At the LDA on r2SCAN+rVV10 geometries level, substitutional cerium at the Hf site in the 180° polarization domain wall lying on (010) in Pca2_1 HfO2 (tetragonal order parameter of equal sign on both sides, polar layers in registry, charge q = 0, defect at (0, 0, 0) referred to the nonpolar parent cell, 53 Å² of wall per defect, wall moves by O shifting within its tetrahedral cation cage) (remark: not checked against measurements; may be far too low, as this method favours a form midway through the step) shows a ΔE‡ for motion of the undefected domain wall, same area of wall of 0.191 eV.

At the HSE06 on r2SCAN+rVV10 geometries level, Gd substituting for Hf paired with an O vacancy at the 180° domain wall on (100) in polar orthorhombic (Pca2₁) HfO2 (tetragonal sense reversed at the wall, polar layers in step, q = +1, defect at (0, 0, 0) and (0.25, -0.25, 0.25) of the non-polar parent cell, 3-fold O, 51 Å²/defect of wall, moving wall with O passing the cation plane) (remark: not checked against measurements) shows a ΔE‡ for motion of the undefected domain wall, same area of wall of 0.097 eV.

At the PBEsol on r2SCAN+rVV10 geometries level, Si in place of Hf at the 180° domain wall on (010) in polar orthorhombic (Pca21) HfO2 (with the tetragonal pattern reversed and the polar layers in register, which is locally Pbca, at -2% biaxial strain across the polar axis, charge 0, defect at (0, 0, 0) of the non-polar parent's cell, one defect per 52 Å² of wall, wall moving with oxygen crossing the cation plane) (remark: not checked against measurements) shows a ΔE‡ for motion of the undefected domain wall, same area of wall of 0.724 eV.

At the PBEsol on r2SCAN+rVV10 geometries level, Ta in place of Hf paired with N in place of O at the 180° domain wall on (100) in polar orthorhombic (Pca21) HfO2 (with the tetragonal pattern reversed and the polar layers in register, charge 0, defect at (0, 0, 0) and (0.25, -0.25, 0.25) of the non-polar parent's cell, 3-fold O site, one defect per 51 Å² of wall, wall moving with oxygen crossing the cation plane) (remark: not checked against measurements) shows a ΔE‡ for motion of the undefected domain wall, same area of wall of 0.103 eV.

At the r2SCAN on r2SCAN+rVV10 geometries level, silicon substituting for gallium at the 180-degree domain wall on (11-20) in wurtzite GaN (armchair inversion domain boundary, supercell charge +1, wall cross-section 114 Å² per defect, wall advancing without bending) (remark: not checked against measurements) shows a ΔE‡ for motion of the undefected domain wall, same area of wall of 2.256 eV.